Q: What does GGA-PBEsol give for interstitial F at the Σ11 (113)[1-10] symmetric tilt grain boundary in L12 Al3Sc (solute coverage 0.9 atoms/nm²) (remark: not checked against measurements)?
A: The segregation energy at the most favorable site relative to the corresponding bulk Al3Sc site, negative if segregating is -1.17 eV.